Calculated properties

crystal, symmetry, system, functional, result
Co9Ir15Ru10Cu2, P31m, close pair, GGA-PBEsol, DOS near EF (about ±0.4 eV) 1.090 states/eV per atom; spin polarisation near the Fermi level -2.64 %; net spin magnetisation per cell 14.32 μB; largest atomic spin magnetic moment 1.488 μB; binding energy Eb of the defect pair (negative for attraction) 0.036 eV
Al2ZnPdAg8, Cm, close pair, GGA-PBEsol, DOS near EF (about ±0.4 eV) 0.308 states/eV per atom
Pt3TeS3Se2, P3m1, "O_S (site 1 of 3), 1 in 12", HSE06+D3(BJ), DOS near EF (about ±0.4 eV) 0.144 states/eV per atom
AlYSi, P31m, "Si_Al^0, 54-atom cell", r²SCAN, DOS near EF (about ±0.4 eV) 0.384 states/eV per atom